With PBEsol, we obtain for ScInGa$_{2}$O$_{6}$ [R3, No. 146] (remark: doubtful) a hole mass (harmonic mean over directions) of 1.951 m_e. Calculations on LiPF4 [P-43m] with rSCAN yield a hole mass (harmonic mean over directions) of 5.657 m_e. With PBEsol, we obtain for Cd$_{3}$HgZn$_{2}$Te$_{6}$ [P3m1, No. 156] (at a pressure of 1.5 GPa) (remark: doubtful: the gap is so narrow that the bands may be inverted) a hole mass (harmonic mean over directions) of 0.104 m_e. With LDA, we obtain for AlGaB2As4 [P-42m] a hole mass (harmonic mean over directions) of 0.209 m_e. With PBEsol, we obtain for ordered AlP$_{0.5}$Sb$_{0.5}$ [R3m, No. 160] a hole mass (harmonic mean over directions) of 0.227 m_e. With r2SCAN, we obtain for CLYC (Cs$_{2}$LiYCl$_{6}$) (+2% strain along the [110] axis, no transverse cell relaxation) (remark: doubtful) a hole mass (harmonic mean over directions) of 1.665 m_e. Calculations on KTlAl$_{2}$F$_{8}$ [Cmmm, No. 65] (-1% (001) biaxial strain) with PBEsol (remark: doubtful) yield a hole mass (harmonic mean over directions) of 1.465 m_e. Calculations on ordered GaTe$_{0.125}$Se$_{0.875}$ [P3m1, No. 156] (-2.4% (0001) biaxial strain) with r2SCAN+rVV10 yield a hole mass (harmonic mean over directions) of 0.271 m_e. With PBE, we obtain for SrPbZrTiO$_{6}$ [F-43m, No. 216] (+2.4% (001) biaxial strain) (remark: doubtful) a hole mass (harmonic mean over directions) of 1.656 m_e. With PBEsol, we obtain for SnGeSi2O8 [Immm] a hole mass (harmonic mean over directions) of 1.311 m_e. Calculations on ZrSn$_{3}$C$_{4}$ [P-43m, No. 215] (+1.5% uniaxial strain parallel to [001]) with LDA (remark: doubtful) yield a hole mass (harmonic mean over directions) of 0.701 m_e. Calculations on GeSi3O8 [Cmmm] with revTPSS yield a hole mass (harmonic mean over directions) of 1.259 m_e. With rSCAN, we obtain for GaAlPAs [Pmm2] (-0.8% uniaxial strain along [010]) a hole mass (harmonic mean over directions) of 0.248 m_e, an energy relative to the unstrained cell of 0.580 meV/atom and a uniaxial stress, positive in tension of -1.073 GPa. With PBE, we obtain for HfZr3O8 [C2/m] a hole mass (harmonic mean over directions) of 2.036 m_e. With LDA, we obtain for Cs$_{2}$LiLuCl$_{6}$ [R-3m, No. 166] a hole mass (harmonic mean over directions) of 1.739 m_e. Calculations on ordered CdS$_{0.125}$Se$_{0.875}$ [Pm, No. 6] with PBE yield a hole mass (harmonic mean over directions) of 0.226 m_e.